Ba₃HfZr₂O₉ [P3̄m1] was studied in r2SCAN+D3(BJ)-ATM, where its heat of formation equals -3.66 eV per atom.

Within PET-OMAD-S (machine-learned potential), anti-NiAs-type RhB is found to have a volume of 9.9 A^3/atom.

Within GGA-PBEsol, ScAl2N3 [P-6m2] (-0.75% uniaxial strain along [1-100]) is found to have an elastic strain energy of 0.313 meV per atom and a stress along the uniaxial loading direction (positive for tension) of -1.147 GPa.

Within r²SCAN, HfZrPtSe3STe2 [Cm] (remark: doubtful: it includes the strain energy of another functional's geometry) is found to have a heat of formation of -1.00 eV per atom.

WAu [Cmme] (on the lattice of NbAu) was studied in r2SCAN+SOC, where its density of states within about 0.2 eV of the Fermi energy equals 0.643 states/eV per atom and its ⟨v_F⟩ equals 5.062 10⁵ m/s.

SrLuCo4Ge4 [Cmmm] was studied in GGA-PBEsol, where its density of states within about 0.4 eV of the Fermi energy equals 0.656 states/eV per atom, its modulus of rigidity (Hill average) equals 70.43 GPa, its isotropic Young's modulus in the Voigt–Reuss–Hill (VRH) scheme equals 177.2 GPa, its frequency of the highest optical mode at Γ in the computed cell equals 303.9 1/cm, its mixing energy relative to LuCo₂Ge₂ and SrCo₂Ge₂ in the I4/mmm structure equals 27.14 meV per atom and its isotropic Poisson ratio (VRH) equals 0.258.

Lu2InGe [Amm2] was studied in SevenNet-0 (machine-learned potential), where its modulus of rigidity (Hill average) equals 20.13 GPa, its isotropic Young's modulus in the Voigt–Reuss–Hill (VRH) scheme equals 55.05 GPa, its isotropic Poisson ratio (VRH) equals 0.368, its longitudinal acoustic velocity (polycrystalline average) equals 3.222 km/s, its polycrystalline shear wave velocity equals 1.473 km/s and its θ_D from elastic constants equals 171.2 K.

Pb₂CdS₂Se [P3̄m1] was studied in HSE06, where its heat of formation equals -0.58 eV per atom.

Within r²SCAN, MgTiTeO₆ [P312] is found to have a volume of 11.2 A^3/atom.

Within MACE-MPA-0 (machine-learned potential), AgInTe₂ [I4̄2d] (biaxially strained by -1.6% in the (100) plane) is found to have a lowest optical phonon frequency at Γ (imaginary shown as negative) of 27.57 1/cm.

Co4HfV3 [Im-3m] was studied in GGA-PBEsol, where its heat of formation equals -0.09 eV per atom.

Within PET-OMat-S+D3(BJ) (machine-learned potential), ZrPbO4 [I-4m2] is found to have a lowest optical phonon frequency at Γ (imaginary shown as negative) of 107.9 1/cm, an orientation-averaged phonon thermal conductivity at 300 K of 4.438 W/m-K, a lattice thermal conductivity perpendicular to the c axis at 300 K of 5.596 W/m-K, a lattice thermal conductivity parallel to c (300 K) of 2.120 W/m-K and a κ_l,avg (300 K, no isotope scattering) of 4.447 W/m-K.